First-principles data

We ran ωB97M-V//ωB97X-D3(BJ) on the post-reaction complex for the gas-phase ligand metathesis Ta(CH3O)5 + Zn(C2H5)2 → Ta(C2H5)(CH3O)4 + Zn(C2H5)(CH3O) (multiplicity: singlet) (remark: not checked against measurements) and found that its enthalpy at 298 K relative to the separated reactants is -78.7 kJ/mol.
When a C atom (bonded to 2 H at 1.08 to 1.10 Å and 2 Si at 1.94 to 1.98 Å; bonded to the added H; 0.7 Å into the amorphous SiO2 from the interface at the Si face (0001) of 4H-SiC) at interstitial H (charge 0; spin moment 1 μB; 1.1 Å into the amorphous SiO2 from the interface at the Si face (0001) of 4H-SiC) in a stack of nitrided SiO2 on the polar faces of 4H-SiC is calculated with PBEsol ΔSCF on HSE06 geometries (remark: atoms' shifts narrowly missed their lab check; one small model of the interface; the mean of any spin-split line), the core-level C 1s binding-energy shift (relative to the same atom without the defect) is -0.36 eV.
When atomic H adsorbed on Si-terminated MnP-type RhSi(011) (axes b < a < c) precovered with 15.2 Si per nm² (1.58 nm² cell) is calculated with RPBE//rev-vdW-DF2 (remark: the same calculation in rev-vdW-DF2 missed its lab check on clean surfaces), the formation energy (against H2(g)) is -0.43 eV and the change in adsorption energy from the clean surface (positive if weaker) is -0.21 eV.
When an O atom (bonded to 3 Ga; 3.48 Å from the defect) at an O vacancy (charge +2; the missing O was bonded to 1 In, 1 Ga and 1 Zn; nearest metals Ga at 1.9 Å, Zn at 2.1 Å, In at 3.0 Å, In at 3.1 Å and In at 3.4 Å) in amorphous In-Ga-Zn-O (In:Ga:Zn = 1:2:1) is calculated with r2SCAN (remark: such values missed their lab check; a learned potential made the glass; the structure isn't a minimum in HSE06; includes a lasting rearrangement of the glass), the quadrupole coupling C_Q of ¹⁷O is 4.61 MHz and the field-gradient asymmetry η is 0.25.
We ran RPBE on r²SCAN+rVV10 geometries on a zero-bias junction of FE Hf0.5Zr0.5O2(001) (Pca2_1) with Ta-terminated TaN(111) on both sides (8 cation planes thick, ordered alloy, rock-salt TaN strained to fit the film, abrupt single-domain model, polarization counted from cubic fluorite, with 1/2 O added and 1/2 H added for each outermost cation at its top interface, polarized away from the top interface) (remark: the same calculation in HSE06 missed its lab check; an electrode reconstructed; a band edge may be pinned at the Fermi level) and found that its electron barrier (interface that the polarization points away from) is 0.21 eV, its electron barrier (interface that the polarization points toward) is 1.61 eV, its hole barrier (interface that the polarization points away from) is 3.97 eV and its hole barrier (interface that the polarization points toward) is 2.58 eV.
We ran r2SCAN on (111) cleavage through a layer of substitutional Ru on Cu sites in copper (Fm-3m) (Ru in the uncleaved crystal, Ru areal density 6.03 nm⁻², i.e. 1 per 3 primitive 2D cells, uncharged cell, interlayer spacing 2.06 Å at the cut) and found that its Bader charge of Ru is -0.22 e, its shortest Ru-Cu distance is 2.527 Å, its magnetic moment of Ru is 0.81 μB and its expansion normal to the sheet is 0.11 Å.
When the reaction Y* + pyridine(g) → Y(py)* (py = pyridine) at a top Y atom (originally bonded to 3 O and 3 F) on fluorinated bixbyite Y2O3(111), with 3.1 F per nm² (1.94 nm² cell) is calculated with ωB97M-V//r²SCAN+rVV10 (remark: not checked against measurements; a state may be metastable), the reaction energy of the ligand's uptake is -0.73 eV.
When a nitrogen-on-oxygen substitution adjacent to a lanthanum-on-zirconium substitution in zircon (ZrSiO4) (ground-state structure at each charge state q) is calculated with r2SCAN (remark: the pair may not be bound; not checked against measurements), the lowest principal value of the elastic dipole (positive if it expands the crystal) (charge -2, Fermi level at the valence band top) is 28.4 eV, the middle principal value of the elastic dipole (positive if it expands the crystal) (charge -2, Fermi level at the valence band top) is 28.6 eV and the highest principal value of the elastic dipole (positive if it expands the crystal) (charge -2, Fermi level at the valence band top) is 35.1 eV.
We ran r²SCAN ΔSCF on HSE06 geometries on an N atom (bonded to 1 Si at 1.89 Å and 3 Ga at 1.95 to 2.00 Å; bonded to the added Si; 1.3 Å into the GaN from the interface at the Ga face (0001) of GaN) at a Ga dangling bond (backed by three N) with Si in place of the Ga (charge 0; 0.6 Å into the GaN from the interface at the Ga face (0001) of GaN) in a stack of GaN capped with SiO2 on its polar surfaces (remark: atoms' shifts narrowly missed their lab check; one small model of the interface) and found that its core-level N 1s binding-energy shift (relative to the same atom without the defect) is 0.15 eV.
We ran PBEsol ΔSCF on r²SCAN geometries on a germanium-on-silicon substitution in sinoite (disilicon dinitride oxide) (charge -2, atom: Ge with 1 O at 1.83 Å and 2 N at 2.03 to 2.04 Å, part of the defect) (remark: such values missed their lab check; metastable, as the same atoms form a lower defect) and found that its core-level Ge 2p binding-energy shift (relative to Ge on Si's site at charge 0) is -3.08 eV.
We ran r²SCAN+rVV10 on the band of the O-H stretch of hydrogen-bonded OH bonded to Si (the 2nd highest in wavenumber of 4 such; one mode per cell) at the reacting site before the step Si-O-H* + HfCl4 → Si-O-HfCl3* + HCl (earlier: SiCl4 binds at O-H and loses Cl as HCl, then H2O replaces the grafted group's Cl with OH, releasing HCl (three times)) on hydroxylated (101) face of α-cristobalite SiO2 with 4.9 OH nm⁻² present as single silanols (cell covering 1.6 square nanometres) (remark: such values missed their lab check in r2SCAN+rVV10; rough for a hydrogen-bonded group) and found that its anharmonic wavenumber (Morse estimate) is 3340 cm-1.
When a wurtzite Ga0.67Sc0.33N(0001) capacitor with short-circuited Cu(111) electrodes (8 cation layers thick, ordered alloy with minority cations in zigzag chains, fcc Cu strained to match the film, abrupt interfaces, single domain) is calculated with PBEsol on r²SCAN+rVV10 geometries (remark: the same calculation in HSE06 missed its lab check), the electron barrier (interface that the polarization points away from) is 1.55 eV, the electron barrier (interface that the polarization points toward) is 1.56 eV, the hole barrier (interface that the polarization points away from) is 1.49 eV and the hole barrier (interface that the polarization points toward) is 1.48 eV.
When gaseous ZrPh(OMe)3 (name: trimethoxo(phenyl)zirconium) is calculated with r²SCAN-D4//ωB97X-D3(BJ) (remark: not checked against measurements), the vertical ionization energy is 8.19 eV and the adiabatic ionization energy (the cation is rearranged) is 7.41 eV.
We ran HSE06 ΔSCF on r²SCAN+rVV10 geometries on an Al atom (in C2H6Al; bonded to 2 C, and to 2 O of the surface) of the adsorbed product of the step O-H* + AlMe3 → O-AlMe2* + CH4 on (-111) face of monoclinic-phase HfO2 hydroxylated to 2.3 terminal and 2.3 bridging OH nm⁻² with 2.3 coadsorbed H2O nm⁻² (adsorbate coverage of 0.76 per nm²) (remark: its lab check passed, but had no case like this; its calibration, in a metal, may not carry over; the product may have lower forms) and found that its core-level Al 2p3/2 binding energy (from the vacuum level of the adsorbate-free surface, calibrated to one measured line) is 77.79 eV.
We ran r²SCAN ΔSCF on r²SCAN+rVV10 geometries on a C atom (in a molecule with no bond to the surface; bonded to 3 C and Ru; one of 2 alike) of intact adsorbed Ru(EtCp)2 on Ru(0001) with 1 ML of H in fcc sites (adsorbate coverage of 0.99 per nm²) (remark: not checked against measurements; the hole is probably overscreened in this small cell) and found that its core-level C 1s binding-energy shift (relative to C bonded to 3 C and Ru in gaseous Ru(EtCp)2, after adding the adsorbate-free surface's work function) is -0.75 eV and its final-state (screening) part of the C 1s shift (relative to C bonded to 3 C and Ru in gaseous Ru(EtCp)2, after adding the adsorbate-free surface's work function) is -1.12 eV.
We ran r2SCAN on an O atom (bonded to 2 Ga and 1 Zn; 2.81 Å from the defect) at an O vacancy holding one H (charge -1; as H on metal; the missing O was bonded to 2 Ga and 1 Zn; nearest metals Ga at 1.8 Å, Ga at 1.9 Å, Ga at 3.1 Å, Ga at 3.1 Å and Zn at 3.3 Å) in a-Ga-Zn-O (cation ratio Ga:Zn = 2:1) (remark: not checked against measurements; a learned potential made the glass; metals trap two of the electrons; without the cell's charged background, about 0.2 eV higher per unit of positive charge; with the core hole its sign may differ) and found that its initial-state O 1s binding-energy shift (relative to its element's mean in the defect-free film) is -0.40 eV and its initial-state O 1s binding-energy shift (relative to the same atom without the defect) is -0.08 eV.
When a gain peak (mostly the Si-H stretch of SiH bonded to three Si) in the infrared difference spectrum (after less before, reacting groups only, field normal to the surface, 20 cm-1 line width) of the step SiH3CH3(g) → SiH2CH3* + H* (at the two atoms of one dimer (bare Si and bare Si)) on clean Si(001)-2×1 (2.4 nm² cell) is calculated with r²SCAN+rVV10 (remark: not checked against measurements; the product may have lower forms), the infrared intensity gained (per cell, as that of one line of the same height) is 11 km/mol.
We ran optB88-vdW//rev-vdW-DF2 on SiH3N(CH3)2 adsorbed on Si-terminated tetragonal MoSi2(112) precovered with 4.0 PF3 per nm² (1.24 nm² of surface per periodic cell) (remark: the same calculation in rev-vdW-DF2 missed its lab check on clean surfaces; the surface itself rearranges; the layer rearranges into a lower form than its reference; an adsorbed state may be short-lived; the layer has a lower arrangement that the search missed; the search may have missed a lower arrangement of the layer) and found that its adsorption energy (negative if bound) is -0.62 eV.
We ran RPBE on rescaled r²SCAN geometries on the Ru_Al–Ru_Al defect pair in aluminium (Fm-3m) (108-site supercell, pair separation 4.83 Å, lattice-site separation 4.88 Å, 2 common host neighbors) (remark: the same calculation in r2SCAN missed its lab check on indium's pairs in Cu and Ag; the interaction reaches far, so further shells and periodic images may matter; may not be converged with the k-mesh) and found that its binding energy (positive if they attract) is 0.072 eV.
When gaseous As(NHMe)3 (name: tris(methylamino)arsine) is calculated with B2GP-PLYP-D3(BJ)//ωB97X-D3(BJ) (remark: not checked against measurements), the vertical ionization energy is 8.18 eV and the adiabatic ionization energy is 7.52 eV.
We ran r²SCAN+rVV10 on (Al, Mo) co-doped monoclinic HfO2 (P21/c) with 12.5% Al and 6.25% Mo on the cation sites (cell and ions relaxed to zero stress, single Hf26Al4Mo2O64 SQS cell) (remark: not checked against measurements) and found that its energy relative to the polar Pca21 phase is -58.5 meV per formula unit.
We ran B3LYP-D4/C-PCM on the third activated complex formed as the OH⁻ ion breaks the Si–N bond of Si(NH2)3-NH2 (a cluster mimicking silicon nitride) in aqueous solution (6 further explicit waters, etchant at 1 mol/L, associative path; at this point: Si-N breaks and H transfer) and found that its Si-N distance (bond to the leaving group) is 2.445 Å and its magnitude of the imaginary frequency is 154 cm-1.
We ran HSE06 on a boron-on-beryllium substitution in wurtzite beryllium monoxide (P63mc) (total magnetization (μB): 1 for q = 0, 0 for q = -1) (remark: one charge is never the lowest (negative U); such values missed their lab check) and found that its emission width at 0 K (hole capture at charge -1) is 1.12 eV.
We ran HSE06 on r²SCAN geometries on a Zn atom (neighbours O at 1.86, 1.88 and 2.00 Å; nearest metal In at 2.82 Å; 4.59 Å from the defect) at an O vacancy holding one H (charge 0; as H on metal; the missing O was bonded to 1 In and 2 Ga; nearest metals Ga at 1.7 Å, Ga at 1.7 Å, Zn at 2.9 Å, In at 3.4 Å and Zn at 3.5 Å) in a-InGaZnO4 cooled at a rate of 270 × 10¹² K/s (remark: a learned potential made the glass; this form is never the stable one in HSE06) and found that its net s spin on the atom (in its PAW sphere) is 0.023 electrons, its net p spin on the atom (in its PAW sphere) is 0.044 electrons and its net d spin on the atom (in its PAW sphere) is 0.018 electrons.